Calculated properties

* RhIr2 (P-3m1), (0001) slab, 6.6 Å film: DFT-LDA (remark: doubtful: it includes the strain energy of another functional's geometry) surface energy 2.84 J/m²
* Ge9C (Cm), (010) surface, 3.9 Å film: r2SCAN meta-GGA surface energy 0.84 J/m²
* Au2CuSn3 (Cmcm), (010) surface, 11.2 Å film: r2SCAN meta-GGA surface energy 0.67 J/m²
* Ca2Ta2O7 (C2/m), (110) surface, 10.9 Å film: HSE06 hybrid DFT surface energy 0.75 J/m²
* In5N3As2 (R-3m), (11-20) slab, 6.9 Å film: PET-OMat-S (machine-learned potential) surface energy 0.40 J/m²
* Sc2TeS (P63/mmc), (11-20) slab, 5.7 Å film: HISS (remark: doubtful: it includes the strain energy of another functional's geometry) surface energy 0.84 J/m²
* Nb5Ta2 (I4/mmm), (110) slab, 11.6 Å film: MACE-MPA-0 (machine-learned potential) surface energy 2.10 J/m²
* SnNiSc (Pnma), (100) slab, 13.2 Å film: HSE06 hybrid DFT (remark: doubtful: it includes the strain energy of another functional's geometry) surface energy 1.66 J/m²
* MoWNb2 (Fm-3m), (110) slab, 4.5 Å film: r2SCAN meta-GGA surface energy 2.84 J/m²
* In3Ru (P42/mnm), (100) slab, 7.0 Å film: r2SCAN meta-GGA surface energy 1.46 J/m²
* Pd2CaSb (Pnma), (100) slab, 11.3 Å film: DFT-LDA (remark: doubtful: it includes the strain energy of another functional's geometry) surface energy 1.36 J/m²
* Sr2Bi3 (Pnna), (001) surface, 6.6 Å film: r2SCAN+rVV10 (remark: doubtful: it includes the strain energy of another functional's geometry) surface energy 0.79 J/m²
* Ni3GeSe4 (I-42m), (100) slab, 5.4 Å film: vdW-DF-cx (remark: doubtful: it includes the strain energy of another functional's geometry) surface energy 0.59 J/m²
* Mg3V2O8 (R-3m), (0001) surface, 13.7 Å film: DFT (PBEsol) surface energy 1.61 J/m²
* Ga4N3P (R3m), (11-20) slab, 6.7 Å film: BEEF-vdW (remark: doubtful: it includes the strain energy of another functional's geometry) surface energy 0.85 J/m²
* NbAgRb2S4 (Fddd), (100) slab, 5.8 Å film: r2SCAN+SOC (remark: doubtful: it includes the strain energy of another functional's geometry) surface energy 0.95 J/m²
* FeVTa2 (Fm-3m), (110) slab, 4.3 Å film: MS0 (remark: doubtful: it includes the strain energy of another functional's geometry) surface energy 2.73 J/m²
* In2Sc2YN5 (I4/mmm), (110) slab, 7.0 Å film: vdW-DF3-opt2 (remark: doubtful: it includes the strain energy of another functional's geometry) surface energy 1.12 J/m²
* Pt2MoSi2Ge (Pmc21), (110) slab, 9.8 Å film: DFT (PBEsol) surface energy 2.02 J/m²
* AgW5 (Cmmm), (100) slab, 9.1 Å film: SevenNet-l3i5 (machine-learned potential) surface energy 2.87 J/m²
* CoIr (P-6m2), (11-20) slab, 4.0 Å film: r2SCAN meta-GGA surface energy 2.79 J/m²
* PdGdSb (P63mc), (10-10) slab, 11.8 Å film: r2SCAN meta-GGA surface energy 1.24 J/m²
* InLa3Mg2 (P4/mmm), (110) slab, 8.3 Å film: HSE06 hybrid DFT (remark: doubtful: it includes the strain energy of another functional's geometry) surface energy 0.81 J/m²
* AuKO2 (Cmcm), (100) slab, 4.3 Å film: HSE06 hybrid DFT surface energy 0.16 J/m²